| compound | system | theory | remark | binding energy Eb of the oxygen 1s level with respect to the vacuum level of the surface without adsorbates (calibrated to one measured line) [eV] | oxygen 1s core-electron binding energy shift (ΔCEBE) from the same level in the substrate [eV] |
|---|---|---|---|---|---|
| (-111)-oriented monoclinic HfO2 after surface hydroxylation (2.3 × 10¹⁴ terminal and 2.3 × 10¹⁴ bridging OH groups/cm²) | surface O atom (bonded to 2 Hf, and to Si of the adsorbate; 0.6 Å below the adsorbate-free surface's top heavy atom) beside reacted SiI4 (split into I3Si (on Hf and O) and I (on Hf)), coverage 0.76 per nm² | HSE06 ΔSCF on r2SCAN+rVV10 geometries | its lab check passed, but had no case like this; other products may be lower | 536.54 | 1.34 |